Within DFT (PBEsol), the (0001) surface of Ti2V4W3 (P-3m1) (8.0 Å film) is found to have an electronic density of states near the Fermi level (within about 0.2 eV) of 1.280 states/eV per atom.
tetragonal TaFePt2 (100) (I4/mmm) (slab thickness = 5.7 Å) was studied in HISS, where its electronic density of states near the Fermi level (within about 0.2 eV) equals 0.378 states/eV per atom, its spin polarization around the Fermi energy equals 6.27 % and its largest atomic spin magnetic moment equals 3.643 μ_B.
cubic WRu12 (001) (Im-3) (slab thickness = 7.1 Å) was studied in DFT (r2SCAN), where its electronic density of states near the Fermi level (within about 0.2 eV) equals 1.181 states/eV per atom.
trigonal ordered Sr0.25Ca0.75Cu (11-20) (P3m1) (slab thickness = 4.2 Å) was studied in HISS (remark: doubtful), where its electronic density of states near the Fermi level (within about 0.2 eV) equals 0.418 states/eV per atom.